Computed values

crystal, system, theory, remark, quadrupole coupling C_Q of ¹⁷O [MHz]
a-InGaZnO4 (cooling rate 270 K/ps), "O atom (bonded to 3 Ga; 2.66 Å from the defect) at interstitial H (charge -1; as a hydroxyl; nearest metals Ga at 2.5 Å, Zn at 2.6 Å, Ga at 2.6 Å, In at 2.8 Å and Ga at 3.0 Å)", LAK on r²SCAN geometries, "such values missed their lab check; a learned potential made the glass; metals trap two of the electrons, and in HSE06 such forms are almost never as stable as charge +1; includes a lasting rearrangement of the glass", 4.95